Simulation summary

GGA-PBEsol run on BaSr2Nb3O9 [P4/mmm], -1.5% biaxial strain in the (001) plane finished: average of the two in-plane principal stresses (tension taken as positive) = -6.384 GPa
GGA-PBEsol run on Au7Cu [C2/m], +2% biaxial strain in the (100) plane finished: average of the two in-plane principal stresses (tension taken as positive) = 3.172 GPa